Calculated properties

compound; space group; system; functional; remark; formation energy relative to that of off-center Zr on Co's site [eV]
CoSi2; Fm-3m; Zr on Si's site near Si on Co's site; DFT (PBEsol); not checked against measurements; -0.27